Computed values

At the LDA level, an isolated sheet of CuC$_2$N$_2$Se$_2$ shows an energy of formation of 0.41 eV/atom.